NiAsS4 (C2/m); r2SCAN+rVV10; average distance from the Ni site to its 6 nearest neighbors: 2.281 Å